When C₁₄H₁₄N₂ (P1̄, No. 2) is calculated with hybrid DFT (HSE06), the calculated least direct gap is 3.75 eV and the calculated band gap with spin-orbit coupling is 3.73 eV.